First-principles data

[RPA@r2SCAN] hexagonal nickel carbide (Ni3C) in P6_322: structural energy difference relative to the R-3c form = -2.24 meV per atom
[DFT (PBEsol)] cubic perovskite rubidium lead trichloride in Pm-3m: structural energy difference relative to the R-3c form = 33.92 meV per atom